DFT results

zinc-blende AlAs in F-43m, Be on Al's site next to a vacancy of As, charge 0, atom: Be with 3 As at 2.21 to 2.22 Å, part of the defect
functional: r2SCAN ΔSCF
remark: such values missed their lab check, which had only other elements; one k-point can split like atoms by about 0.3 eV; less sure, as charge may have moved towards the hole
Be 1s BE shift referenced to the beryllium-on-aluminum defect with charge -1: 0.82 eV

4H-silicon carbide, Be_Si–Ga_Si, 4H polytype, charge -1, on the Si site with 4 C at 1.89 to 1.90 Å, atom: Be with 4 C at 1.82 to 2.20 Å, part of the defect
functional: r2SCAN ΔSCF
remark: such values missed their lab check, which had only other elements; the ground state's spin is unsure
Be 1s BE shift referenced to the beryllium-on-silicon defect with charge -2: 0.78 eV

β-gallium oxide, Be_Ga–In_Ga, charge -1, on the Ga site with 4 O at 1.84 to 1.87 Å and the Ga site with 6 O at 1.94 to 2.07 Å, atom: Be with 4 O at 1.65 to 1.80 Å, part of the defect
functional: PBEsol ΔSCF on r2SCAN geometries
remark: such values missed their lab check, which had only other elements
Be 1s BE shift referenced to the beryllium-on-gallium defect with charge -1: -0.06 eV

cubic boron arsenide, Be_B–Hᵢ, charge 0, atom: Be with 1 H at 1.40 Å and 4 As at 2.10 to 2.44 Å, part of the defect
functional: PBEsol ΔSCF on r2SCAN geometries
remark: such values missed their lab check, which had only other elements; one k-point can split like atoms by about 0.3 eV
Be 1s BE shift referenced to the beryllium-on-boron defect with charge -1: 1.18 eV

wurtzite gallium nitride, Be_Ga–F_N, charge -1, atom: Be with 1 F at 1.63 Å and 3 N at 1.75 to 1.82 Å, part of the defect
functional: HSE06 ΔSCF on r2SCAN geometries
remark: such values missed their lab check, which had only other elements
Be 1s BE shift referenced to the beryllium-on-gallium defect with charge -1: 0.40 eV

zinc-blende GaAs in F-43m, As on Ga's site next to Be on Ga's site, charge +1, atom: Be with 4 As at 2.27 to 2.34 Å, part of the defect
functional: HSE06 ΔSCF on r2SCAN geometries
remark: such values missed their lab check, which had only other elements; one k-point can split like atoms by about 0.3 eV
Be 1s BE shift referenced to the beryllium-on-gallium defect with charge -1: 0.54 eV